DFT results

Formula, Symmetry, Theory, Remark, Energy of mixing from AlGaZnO4 and AlGaMgO4 in the Imma structure [meV/atom]
Al2Ga2MgZnO8, Imm2, DFT (PBE), doubtful: it includes the strain energy of another functional's geometry, -1.686